Computed values

Task: estimate the r2SCAN+rVV10 result for initially pristine wurtzite-phase ZnO (10-10) after 1 O → 2 Cl exchange at 1.5 O per nm² (surface unit cell of 1.34 nm²) (remark: from a provisional projection).
Answer: ⟨ICOHP⟩ of intact Zn–O back bonds, before modification, surface Zn sites taking up 1 added Cl -2.19 eV and mean ICOHP of the intact Zn–O back bonds after modification, for surface Zn bonded to 1 added Cl -2.01 eV

Q: What does r2SCAN+rVV10 give for a rearranged form of α-cristobalite SiO2(101) with NH2, after replacing 1.2 NH2 per nm² by Cl (1.63 nm² cell) (remark: from a provisional projection; the surface is metastable, as it has a lower form)?
A: The ⟨ICOHP⟩ of intact Si–O back bonds, before modification, surface Si sites taking up 1 added Cl is -8.89 eV and the mean ICOHP of the intact Si–O back bonds after modification, for surface Si bonded to 1 added Cl is -8.97 eV.

Q: What does r2SCAN+rVV10 give for originally adsorbate-free amorphous InGaZnO4 following oxygen-to-fluorine exchange (3.4 O removed per nm², 2 F added per O removed) (surface unit cell of 1.16 nm²) (remark: a rebuilt layer, which a real surface needn't reach; from a provisional projection; one patch of a glass that a learned potential made)?
A: The ⟨ICOHP⟩ of intact Zn–O back bonds, before modification, surface Zn sites taking up 1 added F is -1.82 eV and the mean ICOHP of the intact Zn–O back bonds after modification, for surface Zn bonded to 1 added F is -1.66 eV.

Task: estimate the r2SCAN+rVV10 result for amorphous HfO2, initial OH coverage 6.7 nm⁻², adsorbed HF amount 5.0 nm⁻² (surface unit cell of 1.20 nm²) (remark: a rebuilt layer, which a real surface needn't reach; from a provisional projection; one patch of a glass that a learned potential made).
Answer: ⟨ICOHP⟩ of intact Hf–O back bonds, before modification, surface Hf sites taking up 1 added F -4.81 eV and mean ICOHP of the intact Hf–O back bonds after modification, for surface Hf bonded to 1 added F -4.71 eV

Q: What does r2SCAN+rVV10 give for a hydroxylated β-Ga2O3(010) slab with terminal and bridging OH densities of 5.8 and 5.8 nm⁻², respectively, plus 4.4 adsorbed HCl per nm² (surface unit cell of 1.37 nm²) (remark: from a provisional projection)?
A: The ⟨ICOHP⟩ of intact Ga–O back bonds, before modification, surface Ga sites taking up 1 added Cl is -4.82 eV and the mean ICOHP of the intact Ga–O back bonds after modification, for surface Ga bonded to 1 added Cl is -4.65 eV.

Task: estimate the r2SCAN+rVV10 result for OH-terminated amorphous Al2O3 (restructured, HF uptake of 0.9 molecules nm⁻²) (surface unit cell of 1.11 nm²) (remark: a rebuilt layer, which a real surface needn't reach; from a provisional projection; one patch of a glass that a learned potential made).
Answer: ⟨ICOHP⟩ of intact Al–O back bonds, before modification, surface Al sites taking up 1 added F -5.53 eV and mean ICOHP of the intact Al–O back bonds after modification, for surface Al bonded to 1 added F -5.59 eV

Q: What does r2SCAN+rVV10 give for initially bare anatase TiO2(101), after adsorbing 2.6 HCl per nm² (1.16 nm² cell) (remark: from a provisional projection)?
A: The ⟨ICOHP⟩ of intact Ti–O back bonds, before modification, surface Ti sites taking up 1 added Cl is -4.78 eV and the mean ICOHP of the intact Ti–O back bonds after modification, for surface Ti bonded to 1 added Cl is -3.99 eV.